r²SCAN0 predicts that Sb_Ge in Ag2MgGeS4 (Pmn2_1) (1-in-4 replacement) (remark: doubtful) has a calculated widest gap near the Fermi level of 1.711 eV. SOGGA gives TaTi5N6 (0 1 0) (C2/m) (film thickness 13.5 Å) (remark: doubtful: it includes the strain energy of another functional's geometry) a surface energy of 2.85 J/m2. r2SCAN predicts that GeO2 (I-4) has a lattice constant a of 9.017 Å and a lattice constant c of 5.051 Å. r2SCAN gives Ga_Cu (site 2 of 3) in η2-CuAl (C2/m) (with 10% gallium) a density of states within about 0.4 eV of the Fermi level of 0.215 states/eV per atom. PBEsol predicts that In2Sc3Se6 (0 1 0) (C2/m) (film thickness 17.3 Å) has a surface energy of 0.79 J/m2. PBEsol+DMFT gives GaTi3O (1 1 0) (Cmcm) (film thickness 5.9 Å) a largest lasting moment of a d shell in the paramagnet of 0.426 μB, a largest instantaneous moment of a d shell of 1.663 μB and a mass enhancement of the quasiparticles of 1.323. r2SCAN gives neutral C_i in PdBaP (P2_13) (24 atoms/cell) a density of states within about 0.4 eV of the Fermi level of 0.422 states/eV per atom. HSE06 gives Mg_In in InAu6 (P4/mmm) (1-in-4 replacement) (remark: doubtful: it includes the strain energy of another functional's geometry) a substitution energy of -1.13 eV. HLE17 predicts that a neutral Se vacancy (next to 1 Hf and 2 Ta) in Hf3TaS2Se6 (P2/m) (36-atom cell) has a density of states within about 0.4 eV of the Fermi level of 0.273 states/eV per atom. r2SCAN gives Cu2AgCa2 (0 1 0) (C2/c) (film thickness 8.4 Å) a work function of 3.10 eV. PBEsol gives Bi2SrLi4 (11-20) (R-3m) (film thickness 9.5 Å) a surface energy of 0.63 J/m2. r2SCAN predicts that Ti_Si in fluorite-type CoSi2 (Fm-3m) (1-in-16 replacement) has a density of states within about 0.4 eV of the Fermi level of 0.385 states/eV per atom. PBEsol predicts that Sn substituting for Ca in titanite-type CaGe2O5 (C2/c) (1 in 4) has a calculated widest gap near the Fermi level of 1.880 eV and a calculated gap between filled and empty levels of 1.880 eV. HSE06 predicts that neutral S_i in Hg4S2SeTe (Pmm2) (supercell size: 32 atoms, reference: pure elements) (remark: doubtful: it includes the strain energy of another functional's geometry) has a formation energy of 1.03 eV. PET-OMat-S (machine-learned potential) predicts that LaB2C (R-3m) has a shear modulus (Hill average) of 102.7 GPa, a Young's modulus (Hill average) of 248.4 GPa, an elastic constant C11 of 326.9 GPa, an elastic constant C12 of 63.76 GPa, an elastic constant C13 of 65.10 GPa and an elastic constant C33 of 250.1 GPa. HSE06 gives Co2NiPt7Cu6 (P1) a calculated band gap of 0.00 eV. r2SCAN predicts that Al4Ag2Ni (1 0 0) (I4mm) (film thickness 7.1 Å) (remark: doubtful: the cells may differ in a second way, such as a distortion that only some of them made, so their differences needn't come from the stated change) has a work function of 4.26 eV. r2SCAN predicts that Sc3SeS2 (C2/m) has a volume of 18.7 Å³/atom. r2SCAN gives neutral v_Mo in Mo2FeKO8 (P-3) (36 atoms/cell) (remark: doubtful: two programs disagree under PBEsol) a net spin moment of the cell of 15 μB. r²SCAN+SOC gives a neutral Zn interstitial in Y4Au3Zn (Pmm2) (32-atom cell) a density of states within about 0.4 eV of the Fermi level of 0.687 states/eV per atom. HSE06 gives YLaGe3 (Cmcm) a density of states within about 0.2 eV of the Fermi level of 0.437 states/eV per atom. HSE06+D3(BJ) predicts that a 2D sheet of Pd2GeO6 (C2/m) (1 monolayer) has a mean electron effective mass of 1.30 m_e. PET-OMat-S (machine-learned potential) gives FeTaZr2 (P4mm) a bulk modulus of 114 GPa. HSE06 gives neutral Ga_i in GaZrSe (P4/nmm) (24 atoms/cell) a density of states within about 0.4 eV of the Fermi level of 0.190 states/eV per atom.